Computed values

At the r²SCAN level, rhombohedral In₄ZnPd₂ (R-3m, no. 166) shows a bare intraband plasma frequency ħω_p of 7.30 eV, a lowest bare plasma energy over all polarisations of 6.78 eV, a lowest plasmon energy of 11.57 eV, a LSPR quality factor −ε′/ε″ (λ = 633 nm) of 1.3, an absorptance averaged over the solar spectrum in the opaque limit of 20 % and a visible light transmission (VLT) through a 10 nm film of 27 %.